Calculated properties

r2SCAN+rVV10 run on CF on the bare rhodium (111) surface, molecular adsorbate, areal density 1.01 nm⁻² finished: shortest adsorbate–surface C–Rh distance = 1.96 Å, largest adsorption-induced change in C-F bond length = 0.045 Å